Calculated properties

compound	space group	system	method	remark	result
Mo2Ir3Pt3	Pm	-	HSE06	doubtful: it includes the strain energy of another functional's geometry	mixing energy relative to MoIr₃ and MoPt₃ in the P63/mmc structure 87.55 meV atom⁻¹
hexagonal AlHf₂B₆	P6/mmm	-	r²SCAN+SOC	doubtful: it includes the strain energy of another functional's geometry	formation energy per atom -0.66 eV atom⁻¹
orthorhombic Pd₂Sc₅As	Fmmm	neutral Sc interstitial (Scᵢ), 32-atom cell	r²SCAN+SOC	-	electronic density of states near the Fermi level (within about 0.4 eV) 0.858 states/eV per atom
hexagonal Ag₂Au₃Sr	P6/mmm	neutral Au vacancy (V_Au), 36-atom cell, from the pure elements	SOGGA	doubtful	E_form 1.25 eV